Simulation summary

At the r²SCAN level, Cs₄W₃Mo₃O₂₀ in C2, #5 shows an electronic permittivity of 2.92, a lowest optical vibration at Γ of 34 cm⁻¹ and a highest vibration at Γ, with the longitudinal shift of 988 cm⁻¹.